Calculated properties

GW (G₀W₀@HSE06) gives Au2BaSiTe3Se in P1, No. 1 a theoretical band gap of 1.6 eV.